DFT results

compound, symmetry, functional, remark, ΔH_f [eV/atom]
Mo3TaTi, I4mm, AM05, -, -0.1
Co2IrTi3, P4/mmm, LDA, doubtful: it includes the strain energy of another functional's geometry, -0.6
AlAs4BGaIn, I-4, r2SCAN, -, -0.3
Nb3MoCN2, Imm2, PBEsol, -, -0.8